Crystal	Case	Functional	Remark	Adsorption energy, defined as E(adsorbate/surface) − E(surface) − E(free adsorbate) [eV]
InMe3 adsorbed on α-cristobalite SiO2(101) with 4.9 Si-CH3 per nm²	coverage 0.61 per nm², intact	rev-vdW-DF2//r2SCAN+rVV10	not checked against measurements	-0.40